Simulation summary

a-Al$_{2}$O$_{3}$ with OH coverage of 7.2 nm⁻², surface O atom (bonded to H and 2 Al; donating an H bond to O; 2.5 Å below the adsorbate-free surface's top heavy atom) beside intact adsorbed thiophene, adsorbate coverage of 0.90 per nm²; PBEsol ΔSCF on r2SCAN+rVV10 geometries (remark: its lab check passed, but had no case like this; one small patch, and a learned potential made the glass; the surface is metastable, as it has a lower form; a bond of the surface opens); O 1s core ionization energy (relative to the vacuum level of the surface with no adsorbate, calibrated using one experimental peak) 537.60 eV; E$_{B}$(O 1s) − E$_{B}$(substrate O 1s) 1.56 eV
Mo(110) slab with a p(2×1) array of O adatoms in threefold-coordinated hollows (½ monolayer), surface O atom (bonded to 3 Mo, and to Al of the adsorbate; 0.2 Å above the adsorbate-free surface's top heavy atom; one of 2 alike) beside reacted AlEt3 (split into C4H10Al (on O) and C2H5 (on Mo)), adsorbate coverage of 0.89 per nm²; RPBE ΔSCF on r2SCAN+rVV10 geometries (remark: its lab check passed, but had no case like this; other products may be lower); E$_{B}$(O 1s) (E$_{F}$ = 0, calibrated to one experimental line) 530.80 eV
α-cristobalite SiO$_{2}$(101) surface with 4.9 single silanol groups per nm², surface O atom (bonded to Si, and to Al of the adsorbate; 0.3 Å below the adsorbate-free surface's top heavy atom) beside the adsorbed product of the step O-H* + AlMe2Cl → O-AlMeCl* + CH4, adsorbate coverage of 0.61 per nm²; PBEsol ΔSCF on r2SCAN+rVV10 geometries (remark: its lab check passed, but had no case like this; the product may have lower forms); O 1s core ionization energy (relative to the vacuum level of the surface with no adsorbate, calibrated using one experimental peak) 536.89 eV; E$_{B}$(O 1s) − E$_{B}$(substrate O 1s) -1.05 eV
ZrO2/SiO2 on Si(001), mean line of the regular O atoms inside the amorphous SiO2 on the channel's upper face in a stack; HSE06 ΔSCF (remark: one small model of the interface); E$_{VBM}$(Si) − E$_{CL}$(O 1s), calibrated to one experimental line 531.94 eV